First-principles data

Formula	Space group	System	Theory	Result
ordered MnGa0.5Al0.5Sn	P4mm, #99	-	PBEsol	average DOS within approximately ±0.2 eV of the Fermi level 0.551 states/eV per atom; spin polarisation in the vicinity of the Fermi level -2.79 %; maximum atom-resolved spin moment 2.213 μB
HfNbTi2Si4	Pmmm, #47	(100) plane strained biaxially by +1.5%	PBEsol	average DOS within approximately ±0.2 eV of the Fermi level 0.563 states/eV per atom; E(ε) − E(0) 3.947 meV atom⁻¹; average in-plane stress (tensile positive) 2.957 GPa
ZrVN2	R-3m	-	r²SCAN	average DOS within approximately ±0.2 eV of the Fermi level 0.488 states/eV per atom; mean magnitude of the group velocity on the Fermi surface 4.259 10⁵ m/s
Y2Ru3Ni	R-3m, #166	-	PBE	average DOS within approximately ±0.2 eV of the Fermi level 0.707 states/eV per atom
ordered NbS1.5Se0.5	-	sheet	GFN1-xTB (tight binding)	average DOS within approximately ±0.2 eV of the Fermi level 1.418 states/eV per atom
AgAl	P-6m2, #187	-	PBEsol	average DOS within approximately ±0.2 eV of the Fermi level 0.248 states/eV per atom; mean magnitude of the group velocity on the Fermi surface 10.15 10⁵ m/s
GeSi3C3Sn	Cm, #8	(100) plane strained biaxially by -0.5%	PBE+D3(BJ)	average DOS within approximately ±0.2 eV of the Fermi level 0.101 states/eV per atom
V2WMo2C5	R-3m, #166	-	WC	average DOS within approximately ±0.2 eV of the Fermi level 0.483 states/eV per atom